Simulation summary

Formula	Symmetry	Functional	Remark	Result
orthorhombic Mg$_2$BaSi$_2$O$_7$	Cmcm	r2SCAN meta-GGA	-	density ρ 3.49 g/cc; signed distance to the hull of all other phases (positive above) 11 meV/atom; cohesive energy 6.03 eV atom⁻¹
monoclinic Ta$_2$HfTe$_6$(2 0 $\bar{1}$) slab	C2/m	r2SCAN+D4	-	E$_{vac}$ − E$_F$ 4.7 eV
β-CdP$_2$(0 0 1) slab	P4$_3$2$_1$2	r2SCAN meta-GGA	-	adsorption energy of intact CH$_4$ (r²SCAN) -0.12 eV
monoclinic Mo$_2$Ca$_3$O$_7$(1 0 0) slab	Cc	r2SCAN+U	with the H2O split	adsorption energy of H$_2$O at a cation site -1.57 eV; H$_2$O adsorption energy minus NH$_3$ adsorption energy on a metal/metalloid cation -0.79 eV